CdZn5Te6 in P3m1, neutral Te vacancy (site 5 of 6), 36-atom cell, from the pure elements
functional: r2SCAN+SOC
remark: doubtful: it includes the strain energy of another functional's geometry
formation enthalpy: 3.3 eV

tetragonal Ga3ZnCo4 in P4/mmm, neutral zinc monovacancy, 32-atom host supercell
functional: DFT-r2SCAN
remark: doubtful: the average over energy may be far from the value at the Fermi level itself, and can even change the other way
near-Fermi-level density of states (DOS, window half-width ≈ 0.4 eV): 0.562 states/eV per atom

monoclinic TiNb5C6 in C2/m, neutral carbon monovacancy (site 2 of 2), 36-atom host supercell
functional: DFT-HSE06
near-Fermi-level density of states (DOS, window half-width ≈ 0.4 eV): 0.272 states/eV per atom

Zn6HfSc5, (010) thin film, approximately 14 Å thick, {110} in cubic notation, with zirconium replacing the outermost scandium
functional: DFT-PBEsol
mean nearest-neighbor separation: 2.827 Å
height difference Δz between the highest and lowest atoms: 11.65 Å
distance from a substituent to the closest unsubstituted atom of the slab: 2.835 Å

(11-20)-oriented rhombohedral SnCdPb2Te4 surface in R3m, 8.9-Å-thick slab
functional: HISS
E_vac − E_VBM: 5.2 eV

(110)-oriented monoclinic NiVGe surface in P2_1/m, 11.3-Å-thick slab
functional: r2SCAN+rVV10
E_surf: 2.5 J/m^2

orthorhombic Pt2ZrMg3 in Pmc2_1, neutral carbon interstitial, 24-atom host supercell
functional: DFT (LDA)
near-Fermi-level density of states (DOS, window half-width ≈ 0.4 eV): 0.431 states/eV per atom

(100)-oriented tetragonal potassium borohydride surface, 9.3-Å-thick slab
functional: DFT-HSE06
film thickness measured between the outermost atomic centers: 8.874 Å
closest atom–atom distance: 1.221 Å

rhombohedral NiRh3La2 in R-3m, silver substituting for rhodium, substitution level 1/12
functional: PET-OMat-S (machine-learned potential)
energy of substitution: 1.0 eV

SrO in P63/mmc, (10-11) surface, 11.9 Å film
functional: DFT-HSE06
mean nearest-neighbor separation: 2.385 Å
film thickness measured between the outermost atomic centers: 10.61 Å
closest atom–atom distance: 2.278 Å

hexagonal AuIr2Lu3Mg3 in P-62m
functional: optB88-vdW
near-Fermi-level density of states (DOS, window half-width ≈ 0.4 eV): 0.563 states/eV per atom

(100)-oriented orthorhombic perovskite sodium iron trifluoride surface, 11.3-Å-thick slab
functional: DFT-HSE06
mean nearest-neighbor separation: 2.045 Å
film thickness measured between the outermost atomic centers: 10.35 Å
closest atom–atom distance: 1.899 Å

triclinic Mo2TlO2Cl7 in P-1, neutral oxygen monovacancy (site 1 of 2), 24-atom host supercell
functional: DFT-HSE06
remark: doubtful
calculated largest eigenvalue gap in the neighborhood of the Fermi level: 1.814 eV

orthorhombic NbZrHf2N4 in Pmm2, neutral nitrogen monovacancy (site 4 of 4), relative to the pure elements, supercell of 32 atoms
functional: DFT-r2SCAN
remark: doubtful
formation enthalpy: 3.7 eV

Mg12InSn3 in P4/mmm
functional: DFT-PBEsol
near-Fermi-level density of states (DOS, window half-width ≈ 0.4 eV): 0.357 states/eV per atom

Y4CuAg3Se8 in P3m1
functional: MACE-MPA-0 (machine-learned potential)
stiffness matrix element C44: 9.71 GPa
maximum zone-centre phonon frequency ω_max of the modelled cell: 206.2 cm⁻¹
ΔE_mix vs. P3m1 YCuSe2 and P3m1 YAgSe2: 7.692 meV/atom
Poisson's ratio (Voigt–Reuss–Hill average): 0.361
isotropic aggregate VP: 3.701 km/s
shear sound speed (polycrystalline): 1.726 km/s